First-principles data

Within r2SCAN ΔSCF on r2SCAN+rVV10 geometries, a Nb atom (bonded to 5 Cl, and to Ni of the surface) of intact adsorbed NbCl5 on bare NiAl(110) (coverage 1.08 per nm²) (remark: its lab check passed, but had no case like this; its calibration, in a metal, may not carry over; about the mean of a spin-split line; less sure for a transition metal in a compound) is found to have a core-level Nb 3d5/2 binding energy (from the Fermi level, calibrated to one measured line) of 204.00 eV.